DFT results

CaGaGeH (P3m1); DFT-LDA; lowest zone-center optical phonon frequency (negative if imaginary): 154.6 cm^-1
Sc4Se3S (#221); PET-OMat-S (machine-learned potential); cell volume per atom: 19.9 Å3/atom
NbTaC2 (#187), -0.75% biaxial strain in the (0001) plane; RPBE; DOS near E_F (about ±0.2 eV): 0.825 states/eV per atom
TiBr2, sheet, +2.4% uniaxial strain along a shortest lattice vector, other dimensions held; r²SCAN+rVV10; strain energy E_s: 4.362 meV atom⁻¹; σ_2D (uniaxial, tensile positive): 1.631 N/m